{"compound": "tetragonal Fe₂Ni₃Pt₃", "space_group": "#98", "method": "HSE06", "density of states within about 0.4 eV of the Fermi level [states/eV per atom]": 0.235, "spin polarisation near the Fermi level [%]": -28.74, "largest spin moment on one atom [μB]": 3.634}
{"compound": "hexagonal AsAuC₂Ti₄", "space_group": "#187", "system": "Ag replacing Au (Ag_{Au}), 1 out of 4", "method": "vdW-DF-cx", "density of states within about 0.4 eV of the Fermi level [states/eV per atom]": 0.657}
{"compound": "orthorhombic GaMnO₅Sr₂", "space_group": "#46", "system": "neutral native Ga interstitial (Gaᵢ), supercell of 36 atoms", "method": "GGA-PBEsol", "density of states within about 0.4 eV of the Fermi level [states/eV per atom]": 0.085, "spin polarisation near the Fermi level [%]": 14.67, "net spin moment of the cell [μB]": 16.99, "largest spin moment on one atom [μB]": 3.472}
{"compound": "CaNi3Si2", "space_group": "P6/mmm", "system": "Zn substituting for Si, 1 in 12", "method": "r²SCAN+rVV10", "density of states within about 0.4 eV of the Fermi level [states/eV per atom]": 0.522}
{"compound": "tetragonal CrMoTa₄", "space_group": "#123", "system": "neutral Ta on the Cr site (Ta_{Cr}), supercell of 24 atoms", "method": "GGA-PBEsol", "density of states within about 0.4 eV of the Fermi level [states/eV per atom]": 1.024}
{"compound": "tetragonal CoCu₂Ru", "space_group": "#123", "method": "HSE03", "density of states within about 0.4 eV of the Fermi level [states/eV per atom]": 0.511, "spin polarisation near the Fermi level [%]": 0.64, "largest spin moment on one atom [μB]": 2.255}
{"compound": "rhombohedral C₃Hf₂OZr₂", "space_group": "#166", "system": "S replacing O (S_{O}), 1 out of 4", "method": "GGA-PBEsol", "density of states within about 0.4 eV of the Fermi level [states/eV per atom]": 0.296}
{"compound": "tetragonal La₁₀O₃Sn₄", "space_group": "#139", "system": "neutral La vacancy defect (Vac_{La}) (site 3 of 4), supercell of 34 atoms", "method": "r²SCAN+SOC", "density of states within about 0.4 eV of the Fermi level [states/eV per atom]": 0.794}
{"compound": "tetragonal AgCuGe₂La", "space_group": "#119", "method": "HISS", "density of states within about 0.4 eV of the Fermi level [states/eV per atom]": 0.209}
{"compound": "monoclinic Co₃CsO₆", "space_group": "#12", "system": "neutral Co vacancy defect (Vac_{Co}) (site 2 of 2), supercell of 30 atoms", "method": "GGA-PBEsol", "density of states within about 0.4 eV of the Fermi level [states/eV per atom]": 0.652, "spin polarisation near the Fermi level [%]": -46.38, "net spin moment of the cell [μB]": 8.793, "largest spin moment on one atom [μB]": 0.759}
{"compound": "Hf3Zr3MnSn2", "space_group": "P-62m", "system": "As substituting for Sn, 16.7% As", "method": "LDA", "density of states within about 0.4 eV of the Fermi level [states/eV per atom]": 1.021}
{"compound": "Hf2Ir2CoNiAl2", "space_group": "P-4m2", "method": "GGA-PBEsol", "density of states within about 0.4 eV of the Fermi level [states/eV per atom]": 0.524, "spin polarisation near the Fermi level [%]": 8.82, "largest spin moment on one atom [μB]": 1.006}